Computed values

Sn-doped MgZnO₂ (Pmc2₁), 12.5% Sn_Zn, 2.6×10²¹ cm⁻³, non-SOC calculation, ordered alloy host at its undoped r2SCAN lattice constants, periodic neutral impurity array / r2SCAN (remark: not checked against measurements; the host is distorted throughout the cell) / calculated average second-lowest impurity-band energy in the gap above the valence-band edge 1.52 eV / calculated lower band edge of the next-to-lowest impurity band in the gap, above EV 1.06 eV / calculated top of the second-lowest impurity band in the gap above the valence band edge 1.69 eV / band filling of the second-lowest impurity band inside the gap 100 % / Sn site projection of the second-lowest in-gap defect band 26 % / share on Sn's neighbours of the second-lowest impurity band in the gap 50 %